| crystal | symmetry | case | method | result |
|---|---|---|---|---|
| ScAl₃N₄ | Amm2, No. 38 | Amm2 order | M06-HF | median energy of the optical transitions 14.66 eV |
| Cd6S2Se3Te | Pm | -1.6% uniaxial strain along [001] | PET-MAD-S 1.6 (machine-learned potential) | volume 28.4 Å³ per atom |
| Au2CuGe4 | R-3m | - | DFT-r2SCAN | density 9.507 g/cm³; mean distance to the nearest neighbour 2.580 Å; lattice constant a 4.120 Å; lattice constant c 26.66 Å; mean distance from the Ge site to its first shell of neighbours 2.880 Å |
| AuInSnTe₄ | I4̄, No. 82 | on the lattice of AgInSnTe4 | GW (G₀W₀@r²SCAN) | theoretical band gap 0.92 eV |